| formula | space group | system | theory | remark | isotropic HFCC of ²⁹Si [MHz] | silicon-29 dipolar hyperfine coupling constant (A∥ − A_iso)/2 [MHz] |
|---|---|---|---|---|---|---|
| 3C-silicon carbide | F-43m, No. 216 | Mn substitutional on Si, 3C polytype, charge +1, spin 1, about Td symmetry, nucleus: Si with 4 C at 1.88 to 1.89 Å, 5.34 Å from the atom with the most spin, mean of 12 alike | hybrid DFT (HSE06) | may be spin-contaminated; the isotropic part lacks core polarization | -0.78 | -0.10 |
| silicon-I | - | Ga–S complex (Ga_{Si}–S_{Si}), charge 0, spin 1/2, about C3v symmetry, nucleus: Si with 3 Si at 2.35 Å and 1 S at 2.39 Å, with the most spin, mean of 3 alike | PBEsol on HSE06 geometries | probably depends on the cell's size; the isotropic part lacks core polarization | -21.2 | -8.99 |